DFT results

## In$_3$GaP$_2$As$_2$ [Cm, #8], biaxially strained by -0.8% in the (010) plane
PBE results
volume: 26.2 Å³ per atom

## CsPbCl3 [Pm-3m], on the lattice of CsPbBr3
PET-OMat-S (machine-learned potential) results
remark: without LO-TO splitting
highest zone-center phonon: 73 cm⁻¹

## AlBN$_2$ [R3m, #160]
rev-vdW-DF2 results
volume: 8.3 Å³ per atom

## alumotantite (AlTaO$_4$), +1% uniaxial strain parallel to [010]
PET-OMat-S (machine-learned potential) results
energy relative to the unstrained cell: 0.964 meV/atom
uniaxial stress, positive in tension: 3.005 GPa